Computed values

Compound & Symmetry & Case & Method & Remark & Result \\
\hline
WRu$_{4}$ & I4/m & - & SevenNet-l3i5 (machine-learned potential) & - & elastic stiffness constant C$_{44}$ 134.4 GPa; Poisson's ratio (Voigt–Reuss–Hill average) 0.367; longitudinal wave velocity of the polycrystalline aggregate 5.481 km s⁻¹; polycrystalline transverse sound velocity 2.512 km s⁻¹; Θ$_{D}$ (elastic) 346.3 K \\
Cu3InO6 & Cmmm & - & r²SCAN & doubtful & E$_{f}$ -0.90 eV/atom \\
Ba$_{3}$SnO$_{5}$ & P-43m & on the lattice of Ba3GeO5 & PBEsol & - & Poisson's ratio (Voigt–Reuss–Hill average) 0.410; longitudinal wave velocity of the polycrystalline aggregate 4.511 km s⁻¹; polycrystalline transverse sound velocity 1.762 km s⁻¹; Θ$_{D}$ (elastic) 223.8 K \\
Rb$_{2}$MnBr$_{4}$ & I4/mmm & - & MACE-MPA-0 (machine-learned potential) & not the ground state & bulk modulus K 16 GPa \\